compound, case, functional, remark, result
amorphous SiO2 with a surface Si-CH3 density of 4.1 nm⁻², "etch step (*O)3Si(CH3) + HF(g) + HF(g) → (*O)2SiF(CH3) + *OH + HF(g) (HF breaking the Si-O back bond, with a second HF as the proton's relay), at the Si that starts bonded to O at 1.61, O at 1.64, O at 1.66 and C at 1.84 Å, whose 1.66 Å bond breaks, 1.45 nm² cell", r²SCAN+rVV10, this method missed its lab check on barriers; may include the release of crowding strain; one patch of a glass that a learned potential made; one site of one small amorphous model, activation barrier (from the adsorbed state) 1.03 eV; transition-state energy (relative to the separated reactants) 0.05 eV; reverse barrier (from the adsorbed products) 2.11 eV
otherwise H-terminated Si(001)-(2×1) with nonrebonded SB steps, "reaction Si2H5* + H* → SiH2* + SiH4(g) (elimination from an adsorbed fragment; the group's SiH3 leaves with the other site's H) at two neighbouring atoms of a step's edge (Si-Si2H5 and Si-H), 4.73 nm² cell", RPBE//r²SCAN+rVV10, not checked against measurements, activation barrier 2.60 eV; reverse barrier (from the adsorbed products) 0.29 eV